Calculated properties

the lithium yttrium neptunium oxide Li₂YNpO₆ (R3̄, rhombohedral) was studied in r2SCAN shifted to the HSE06 gap, where its onset of direct absorption at 1 per μm equals 3.16 eV, its calculated onset above band gap equals 0.01 eV, its onset of direct absorption at 10 per μm equals 4.14 eV, its direct absorption at 589 nm equals 0.00 per μm and its efficiency of an ideal solar cell 0.5 μm thick by direct absorption equals 2.6 %.

(C8H14N2)Br2 (P-1) was studied in r2SCAN+rVV10, where its energy above hull equals 109 meV/atom, its cohesive energy equals 4.36 eV/atom and its density equals 1.96 g/cm³.

Within r2SCAN+rVV10, the mercury zinc selenide HgZn₂Se₃ (Cc, monoclinic) is found to have a bulk over shear modulus of 2.74, a longitudinal sound speed of 3.80 km/s, a transverse sound speed of 1.88 km/s, a mean sound speed of 2.11 km/s, a Debye temperature of 217 K and a minimum lattice thermal conductivity of 0.50 W/(m K).

intermetallic CuAg₁₂Au₅ (C2/m, monoclinic) was studied in r2SCAN, where its electrons per atom (filled shells, Cu 3d) equals 9.8, its band centre from the Fermi level (filled shells, Cu 3d) equals -2.34 eV, its electrons per atom (filled shells, Ag 4d) equals 9.9, its band centre from the Fermi level (filled shells, Ag 4d) equals -4.73 eV, its electrons per atom (filled shells, Au 5d) equals 9.8 and its band centre from the Fermi level (filled shells, Au 5d) equals -4.36 eV.